* CH2OH(ads) → CH2(ads) + OH(ads) on Ru(10-11): optB88-vdW//rev-vdW-DF2 (remark: the same calculation in rev-vdW-DF2 missed its lab check) activation barrier from the adsorbed reactant 0.45 eV
* elementary step AlF3* + * → AlF2* + F* on Mo(111): optB88-vdW//rev-vdW-DF2 (remark: the same calculation in rev-vdW-DF2 missed its lab check) activation barrier from the adsorbed reactant 0.89 eV, energy of the transition state relative to the gas-phase reactant -2.31 eV
* elementary step CHCHCO* + * → CCHCO* + H* on Rh(111): r2SCAN+rVV10//rev-vdW-DF2 (remark: the same calculation in rev-vdW-DF2 missed its lab check; the slab's lower magnetic state isn't used) activation barrier from the adsorbed reactant 0.50 eV